DFT results

Na2MgZrSe4 (P2/m, #10) | r²SCAN shifted to the HSE06 gap | long-wavelength limit of the optical refractive index n∞ 2.59 | clamped-ion dielectric permittivity ε(∞) 6.72 | n(589 nm) 2.79 | zero-frequency electronic birefringence Δn(0) 0.280 | birefringence (λ = 589 nm) 0.416 | direct absorption edge (α = 1 μm⁻¹) 1.54 eV
Cs2VF6 (Immm, #71) | r²SCAN+U shifted to the HSE06 gap | long-wavelength limit of the optical refractive index n∞ 1.51 | clamped-ion dielectric permittivity ε(∞) 2.28 | n(589 nm) 1.52 | zero-frequency electronic birefringence Δn(0) 0.014 | birefringence (λ = 589 nm) 0.015 | V-number 55
C15H17NO5S2 (P21) | r²SCAN+rVV10 shifted to the HSE06 gap | long-wavelength limit of the optical refractive index n∞ 1.79 | clamped-ion dielectric permittivity ε(∞) 3.20 | n(589 nm) 1.85 | zero-frequency electronic birefringence Δn(0) 0.284 | birefringence (λ = 589 nm) 0.366 | V-number 14
iron(III) oxyfluoride (FeOF) (Pnma, #62) | r²SCAN+U shifted to the HSE06 gap | long-wavelength limit of the optical refractive index n∞ 1.90 | clamped-ion dielectric permittivity ε(∞) 3.63 | n(589 nm) 1.98 | zero-frequency electronic birefringence Δn(0) 0.162 | birefringence (λ = 589 nm) 0.188 | V-number 17
ordered MoSe1.5S0.5 (P3m1, #156) | r²SCAN+rVV10 shifted to the HSE06 gap | long-wavelength limit of the optical refractive index n∞ 3.59 | clamped-ion dielectric permittivity ε(∞) 12.9 | n(589 nm) 4.42 | zero-frequency electronic birefringence Δn(0) 0.768 | birefringence (λ = 589 nm) 1.453 | direct absorption edge (α = 1 μm⁻¹) 1.87 eV
IrTe2Cl (R3m, #160) | r²SCAN+rVV10 shifted to the HSE06 gap | long-wavelength limit of the optical refractive index n∞ 3.24 | clamped-ion dielectric permittivity ε(∞) 10.5 | n(589 nm) 4.61 | zero-frequency electronic birefringence Δn(0) 0.389 | birefringence (λ = 589 nm) 1.029 | direct absorption edge (α = 1 μm⁻¹) 1.73 eV
C10H15LiO2S (P-1, #2) | r²SCAN+rVV10 shifted to the HSE06 gap | long-wavelength limit of the optical refractive index n∞ 1.69 | clamped-ion dielectric permittivity ε(∞) 2.84 | n(589 nm) 1.71 | zero-frequency electronic birefringence Δn(0) 0.187 | birefringence (λ = 589 nm) 0.207 | V-number 33
RbNa2Au3As2 (R-3m, #166) | r²SCAN shifted to the HSE06 gap + SOC | long-wavelength limit of the optical refractive index n∞ 4.14 | clamped-ion dielectric permittivity ε(∞) 17.1 | n(589 nm) 3.19 | zero-frequency electronic birefringence Δn(0) 1.406 | birefringence (λ = 589 nm) 1.331 | direct absorption edge (α = 1 μm⁻¹) 0.36 eV
ordered Na0.5Li0.5BeF3 (C2/c, #15) | r²SCAN shifted to the HSE06 gap | long-wavelength limit of the optical refractive index n∞ 1.32 | clamped-ion dielectric permittivity ε(∞) 1.75 | n(589 nm) 1.33 | zero-frequency electronic birefringence Δn(0) 0.005 | birefringence (λ = 589 nm) 0.005 | V-number 140
Rb3Sr3IO8 (R-3m, #166) | r²SCAN shifted to the HSE06 gap | long-wavelength limit of the optical refractive index n∞ 1.70 | clamped-ion dielectric permittivity ε(∞) 2.88 | n(589 nm) 1.73 | zero-frequency electronic birefringence Δn(0) 0.014 | birefringence (λ = 589 nm) 0.015 | direct absorption edge (α = 1 μm⁻¹) 3.96 eV
ScTiSbO6 (P-31c, #163) | r²SCAN shifted to the HSE06 gap | long-wavelength limit of the optical refractive index n∞ 2.08 | clamped-ion dielectric permittivity ε(∞) 4.35 | n(589 nm) 2.14 | zero-frequency electronic birefringence Δn(0) 0.106 | birefringence (λ = 589 nm) 0.113 | V-number 27
NaPbInCl6 (P-31c, #163) | r²SCAN shifted to the HSE06 gap + SOC | long-wavelength limit of the optical refractive index n∞ 1.90 | clamped-ion dielectric permittivity ε(∞) 3.59 | n(589 nm) 1.96 | zero-frequency electronic birefringence Δn(0) 0.014 | birefringence (λ = 589 nm) 0.016 | V-number 19
NaVTeO6 (P-31c, #163) | r²SCAN shifted to the HSE06 gap | long-wavelength limit of the optical refractive index n∞ 2.12 | clamped-ion dielectric permittivity ε(∞) 4.49 | n(589 nm) 2.24 | zero-frequency electronic birefringence Δn(0) 0.225 | birefringence (λ = 589 nm) 0.264 | V-number 12
C4H16N10O6Se (P-1, #2) | r²SCAN+rVV10 shifted to the HSE06 gap | long-wavelength limit of the optical refractive index n∞ 1.65 | clamped-ion dielectric permittivity ε(∞) 2.72 | n(589 nm) 1.67 | zero-frequency electronic birefringence Δn(0) 0.217 | birefringence (λ = 589 nm) 0.232 | V-number 44
CaCu3Cr2Sb2O12 (Pn-3) | r²SCAN+U shifted to the HSE06 gap | long-wavelength limit of the optical refractive index n∞ 2.11 | clamped-ion dielectric permittivity ε(∞) 4.47 | n(589 nm) 2.18 | V-number 21 | direct absorption edge (α = 1 μm⁻¹) 3.34 eV | calculated E_onset − Eg 0.05 eV
K2ZnSb(SH)S3 (P-1, #2) | r²SCAN shifted to the HSE06 gap | long-wavelength limit of the optical refractive index n∞ 2.10 | clamped-ion dielectric permittivity ε(∞) 4.41 | n(589 nm) 2.20 | zero-frequency electronic birefringence Δn(0) 0.141 | birefringence (λ = 589 nm) 0.177 | V-number 15